DFT results

HSE06 predicts that the tantalum–tin complex (Ta_Hf–Sn_Hf) in m-hafnium(IV) oxide (remark: some electrons of Sn_Hf–Ta_Hf(-2) may be the host's own) has a total spin moment for q = -2 of 1 Bohr magnetons.